Within rev-vdW-DF2, ZrPtSe4 (P2/m) is found to have a shear modulus (Hill average) of 19.70 GPa, a Young's modulus (Hill average) of 49.81 GPa and a Poisson's ratio (Hill average) of 0.264. A sheet of HfSnMoS6 was studied in GGA-PBEsol, where its ionization potential equals 5.76 eV.